formula & symmetry & system & functional & remark & result \\
\hline
LiLa2FeO6 & R-3 & -3% biaxial strain in the (11-20) plane & MVS & not the ground state & highest spin moment of any atom 2.657 μB \\
F3 Na1 V1 & Imma, no. 74 & - & DFT (r2SCAN) & - & highest spin moment of any atom 2.612 μB \\
Cr1 Ga2 O8 Te1 & Cmmm, no. 65 & (001) plane strained biaxially by +1.2% & TM & - & highest spin moment of any atom 1.974 μB; elastic strain energy 3.042 meV per atom; average in-plane stress (σ$_{xx}$ + σ$_{yy}$)/2 (tensile > 0) 4.226 GPa \\
Np1 O1 Se1 & P4/nmm, no. 129 & under uniaxial strain of +2.4% in the [100] direction, other dimensions fixed & PBEsol+SOC & - & highest spin moment of any atom 2.814 μB; maximum absolute m$_{orb}$ over all atomic sites 2.449 μB \\